First-principles data

| Compound | Case | Theory | Remark | Result |
|---|---|---|---|---|
| hydroxylated w-ZnO(0001) with a bridging OH coverage of 5.6 nm⁻² | Cl atom (bonded to Cl) of intact adsorbed Cl2, adsorbate coverage of 0.92 per nm² | PBEsol ΔSCF on r2SCAN+rVV10 geometries | its lab check passed, but had no case like this; the slab has an unscreened polarization field; partly dissociated, with a bond stretched by over 18%; the slab's own field lowers the top's lines by roughly 0.2 eV against the substrate's; at best metastable, as a reacted form is lower; a bond of the surface opens; less sure, as electrons probably drifted into a level that the hole pulls down | Cl 2p3/2 core ionization energy (relative to the vacuum level of the surface with no adsorbate, calibrated using one experimental peak) 201.94 eV |
| bare (100) face of MgO | Cl atom (in Cl3Ti; bonded to Ti; Cl-Ti 2.21 Å) of the adsorbed product of the step TiCl4 → TiCl3* + Cl*, adsorbate coverage of 0.71 per nm² | PBEsol ΔSCF on r2SCAN+rVV10 geometries | its lab check passed, but had no case like this; the product may have lower forms | Cl 2p3/2 core ionization energy (relative to the vacuum level of the surface with no adsorbate, calibrated using one experimental peak) 203.33 eV |
| (2×2) phase of fcc-site O on Ir(111) at 1/4 ML coverage | Cl atom (bonded to Mo; one of 2 alike) of intact adsorbed MoOCl4, adsorbate coverage of 0.98 per nm² | RPBE ΔSCF on r2SCAN+rVV10 geometries | its lab check passed, but had no case like this; at best metastable, as a reacted form is lower | EB(Cl 2p3/2) (EF = 0, calibrated to one experimental line) 197.44 eV |
| (0001)-oriented hexagonal La2O3 with a hydroxylated surface carrying 10.0 OH sites per nm² | Cl atom (bonded to La of the surface; accepting 4 H bonds from O; one of 2 alike) of reacted SiH2Cl2 (split into SiH2 (on O) and 2 × Cl (on La)), adsorbate coverage of 0.83 per nm² | PBEsol ΔSCF on r2SCAN+rVV10 geometries | its lab check passed, but had no case like this; one of several forms of this termination; the surface is metastable, as it has a lower form; other products may be lower; a little less sure, as it converged slowly | Cl 2p3/2 core ionization energy (relative to the vacuum level of the surface with no adsorbate, calibrated using one experimental peak) 201.93 eV |
| amorphous HfO2 surface at a coverage of 6.7 F atoms per nm² | Cl atom (in ClF; bonded to F) of reacted ClF3 (split into ClF2 (on Hf) and F (on Hf)), adsorbate coverage of 0.84 per nm² | HSE06 ΔSCF on r2SCAN+rVV10 geometries | its lab check passed, but had no case like this; one small patch, and a learned potential made the glass; the surface is metastable, as it has a lower form; other products may be lower; less sure, as electrons probably drifted into a level that the hole pulls down | Cl 2p3/2 core ionization energy (relative to the vacuum level of the surface with no adsorbate, calibrated using one experimental peak) 206.60 eV |
| fully NH-covered TiN(111), with NH on the N sites that continue the bulk lattice | Cl atom (no bond to the surface; accepting 3 H bonds from N) of reacted HCl (split into Cl (with no bond to the surface) and H (on N)), adsorbate coverage of 1.08 per nm² | PBEsol ΔSCF on r2SCAN+rVV10 geometries | its lab check passed, but had no case like this; an idealized termination; other products may be lower | EB(Cl 2p3/2) (EF = 0, calibrated to one experimental line) 197.11 eV |
| AlN(0001) with 0.75 ML OH and 0.25 ML H2O together capping every top Al atom | Cl atom (in ClH2Si; bonded to Si; accepting 2 H bonds from O) of reacted SiH2Cl2 (split into ClH2Si (on O) and Cl (with no bond to the surface)), adsorbate coverage of 1.00 per nm² | r2SCAN ΔSCF on r2SCAN+rVV10 geometries | its lab check passed, but had no case like this; the slab has an unscreened polarization field; the surface is metastable, as it has a lower form; the slab's own field lowers the top's lines by roughly 0.55 eV against the substrate's; other products may be lower | Cl 2p3/2 core ionization energy (relative to the vacuum level of the surface with no adsorbate, calibrated using one experimental peak) 204.36 eV |
| pristine surface of amorphous Al2O3 | Cl atom (bonded to Al of the surface) of reacted ZrCl4 (split into Cl3Zr (on Al and O) and Cl (on Al)), adsorbate coverage of 0.90 per nm² | HSE06 ΔSCF on r2SCAN+rVV10 geometries | its lab check passed, but had no case like this; one small patch, and a learned potential made the glass; other products may be lower | Cl 2p3/2 core ionization energy (relative to the vacuum level of the surface with no adsorbate, calibrated using one experimental peak) 204.23 eV |
| clean Cu(111) | Cl atom (bonded to Si, and to Cu of the surface; one of 2 alike) of intact adsorbed SiCl3, adsorbate coverage of 1.14 per nm² | PBEsol ΔSCF on r2SCAN+rVV10 geometries | its lab check passed, but had no case like this | EB(Cl 2p3/2) (EF = 0, calibrated to one experimental line) 198.96 eV |
| bare C54-TiSi2(001) | Cl atom (bonded to Ti of the surface) of reacted WCl5 (split into Cl4W (on Si and Ti) and Cl (on Ti)), coverage 0.64 per nm² | PBEsol ΔSCF on r2SCAN+rVV10 geometries | its lab check passed, but had no case like this; the thin slab distorts; the surface is metastable, as it has a lower form; other products may be lower | EB(Cl 2p3/2) (EF = 0, calibrated to one experimental line) 198.13 eV |
| bare (010) face of beta-Ga2O3 | Cl atom (bonded to 2 Ga of the surface) of reacted TaCl5 (split into Cl4Ta (on Ga and O) and Cl (on Ga)), adsorbate coverage of 0.73 per nm² | r2SCAN ΔSCF on r2SCAN+rVV10 geometries | its lab check passed, but had no case like this; the surface is metastable, as it has a lower form; other products may be lower | Cl 2p3/2 core ionization energy (relative to the vacuum level of the surface with no adsorbate, calibrated using one experimental peak) 205.52 eV |
| bare (0001) face of beta-Si3N4 | Cl atom (in Cl2Si; bonded to Si) of the adsorbed product of the step SiCl3* → SiCl2* + Cl* (earlier: Si2Cl6 dissociates at its bond to SiCl3; SiCl3 = trichlorosilyl), adsorbate coverage of 0.67 per nm² | r2SCAN ΔSCF on r2SCAN+rVV10 geometries | its lab check passed, but had no case like this; the surface is metastable, as it has a lower form; the product may have lower forms | Cl 2p3/2 core ionization energy (relative to the vacuum level of the surface with no adsorbate, calibrated using one experimental peak) 205.33 eV |